DFT results

Q: What does r2SCAN give for LaAuSn2 (P21/m)?
A: The elastic stiffness constant C46 is 8.0 GPa.